Computed values

OFR2 run on HgTl2SnI4 (C2/m) finished: hole effective mass (harmonic mean over directions) = 0.525 m_e